Computed values

The (001) facet of LaTi2Ir2 [I4/mmm, tetragonal] was studied in DFT-r2SCAN, where its workfunction equals 2.80 eV.
The (001) facet of Y3GeSe2 [Immm, orthorhombic] was studied in DFT-r2SCAN, where its workfunction equals 2.52 eV.
Within DFT-r2SCAN, the (130) surface of Sc6Ni2Pd [Immm] (no spin) is found to have a workfunction of 3.40 eV.
Within DFT-r2SCAN, the (10-10) surface of Y10NiAl3 [P63/mmc] is found to have a workfunction of 2.98 eV.